With PBEsol on r2SCAN+rVV10 geometries, we obtain for a free-standing (111) film of 6 cation layers cut from monoclinic (P21/c) Hf0.5Zr0.5O2 (Hf and Zr in alternate planes, bare, doped with 2 N for O and 1 O vacancy per 49 Å² cell, dopants in the outermost cation layer) (remark: not checked against measurements) an energy of solution of nitrogen from NH3, releasing H2O of 2.416 eV per N and a change in vacuum-level discontinuity on dopant incorporation (surface near the dopants minus remote surface) of -0.72 eV.

Calculations on a substrate-free HfO2 film 6 cation layers thick, cut parallel to the (001) plane of the antipolar Pbca crystal (indexed on a 10.0 × 5.2 × 5.0 Å cell, bare, doped with 2 N for O and 1 O vacancy per 52 Å² cell, dopants in the second cation layer) with r2SCAN+rVV10 (remark: not checked against measurements; includes a move of the O vacancy to the surface) yield an energy of solution of nitrogen from NH3, releasing H2O of 2.720 eV per N and a change in vacuum-level discontinuity on dopant incorporation (surface near the dopants minus remote surface) of -0.12 eV.

Calculations on a β-Ga2O3 film (C2/m phase, (100) orientation, free-standing, 6 cation layers) (indexed on a 12.2 × 3.0 × 5.8 Å cell, 2×1 cell, bare, doped with 2 N for O and 1 O vacancy per 35 Å² cell, dopants in the second cation layer) with r2SCAN+rVV10 (remark: not checked against measurements) yield an energy of solution of nitrogen from NH3, releasing H2O of 2.770 eV per N and a change in vacuum-level discontinuity on dopant incorporation (surface near the dopants minus remote surface) of -1.19 eV.

With one-shot HSE06 on r2SCAN+rVV10 orbitals and geometries, we obtain for a free-standing wurtzite (P6_3mc) ZnO(0001) slab with 7 cation layers (2×2 cell, with 2 × (OH⁻ added on the positive face and H⁺ added on the negative face), doped with 2 N for O and 1 O vacancy per 36 Å² cell, dopants in the middle layers) (remark: not checked against measurements; unsure, as the film's gap is nearly or fully closed in r2SCAN+rVV10) an energy of solution of nitrogen from NH3, releasing H2O of 3.074 eV per N.